First-principles data

PbSSnTe (R3m), -1.5% biaxial strain in the (0001) plane, other dimensions held | PBEsol | energy relative to the unstrained cell 4.887 meV/atom | mean in-plane stress, positive in tension -1.877 GPa
CCrTaW (P-3m1) | LDA | formation energy 0.06 eV per atom
AgAuK4PSb (Cm) | PBEsol | volume 30.2 Å³ per atom
AsGaPTl (Pmm2) | r2SCAN | volume 25.1 Å³ per atom